First-principles data

Q: What does PBEsol give for Pt4Ru5(0 0 1) surface (I4/mmm, No. 139) (t_film = 7.6 Å)?
A: The surface formation energy is 2.9 J/m².

Q: What does HSEsol give for CdLiCsO2(0 1 0) surface (P-1, No. 2) (t_film = 5.6 Å) (remark: doubtful: it includes the strain energy of another functional's geometry)?
A: The surface formation energy is 0.5 J/m².

Task: estimate the HISS result for the (100) surface of In8Al (I4/mmm) (5.1 Å film) (remark: doubtful: it includes the strain energy of another functional's geometry).
Answer: surface formation energy 0.5 J/m²

Task: estimate the PET-OMAD-S (machine-learned potential) result for the (010) surface of Ti2HfMoC4 (C2/m) (6.2 Å film).
Answer: surface formation energy 3.3 J/m²

Q: What does BEEF-vdW give for LiO2(0 0 1) surface (Pa-3, No. 205) (t_film = 9.6 Å)?
A: The surface formation energy is 0.0 J/m².

Q: What does PBEsol give for the (10-10) surface of Sc3Zn4Si2 (P-62m) (5.6 Å film)?
A: The surface formation energy is 1.8 J/m².

Task: estimate the HSE06 result for Hg3SSe2(1 0 0) surface (Cmc21, No. 36) (t_film = 6.4 Å) (remark: doubtful: it includes the strain energy of another functional's geometry).
Answer: surface formation energy 0.1 J/m²

Q: What does BEEF-vdW give for the (100) surface of ZrTi2GeO8 (Cmm2) (9.7 Å film) (remark: doubtful: it includes the strain energy of another functional's geometry)?
A: The surface formation energy is 0.8 J/m².

Q: What does PBEsol give for AgLaSrSe3(1 0 0) surface (P21/m, No. 11) (t_film = 22.9 Å)?
A: The surface formation energy is 0.7 J/m².

Task: estimate the r²SCAN result for WTiN(1 1 0) surface (I41md, No. 109) (t_film = 6.0 Å).
Answer: surface formation energy 3.0 J/m²

Task: estimate the PBEsol result for Ni3Ta(10-10) surface (P63/mmc, No. 194) (t_film = 8.8 Å) (remark: doubtful: the cell's symmetry or starting geometry may have kept it from a lower structure).
Answer: surface formation energy 2.7 J/m²

Task: estimate the HSE06 result for In4Hf3(1 1 0) surface (P4/mbm, No. 127) (t_film = 14.3 Å) (remark: doubtful: it includes the strain energy of another functional's geometry).
Answer: surface formation energy 1.1 J/m²